Ta5Ge3 (P63/mcm): theory against experiment

Lattice constant a: calculated: GGA-PBEsol 7.571 Å | expt.: 7.6 Å (D8_8)
Lattice constant c: calculated: GGA-PBEsol 5.278 Å | expt.: 5.23 Å (D8_8); 5.24 Å (D8_8)